First-principles data

Formula, System, Theory, Remark, Result
prereaction complex for the ligand exchange Al(CH₃)₂Cl(g) + Al(C₂H₅)₃(g) → Al(C₂H₅)(CH₃)Cl(g) + Al(C₂H₅)₂(CH₃)(g), singlet spin state, PBE0-D3(BJ)//ωB97X-D3(BJ), not checked against measurements, enthalpy at 298 K relative to the separated reactants -110.1 kJ/mol
Σ11 (113)[1-10] symmetric tilt grain boundary in CsCl-type RhAl, -, r²SCAN + Landauer transport, this method missed its lab check on pure metals' clean boundaries; may not be converged, specific resistance 2.25 fΩ m²; mean electron reflection probability 49.7 %; Landauer conductance per area 0.2212 ×10¹⁵ S/m²
gas-phase dissociative electron attachment e⁻ + AsMe2Ph → AsMePh + CH3⁻, -, ωB97M-V//ωB97X-D3(BJ), not checked against measurements, thermochemical threshold energy at 0 K 2.60 eV
amorphous indium gallium oxide with an atomic In:Ga ratio of 1:1, "O atom (bonded to 1 In and 2 Ga; 3.01 Å from the defect) at interstitial H (charge +1; as a hydroxyl; nearest metals In at 2.7 Å, In at 2.7 Å, In at 2.7 Å, Ga at 3.0 Å and In at 3.3 Å)", HSE06 on r²SCAN geometries, such values missed their lab check; a learned potential made the glass, quadrupole coupling C_Q of ¹⁷O 4.86 MHz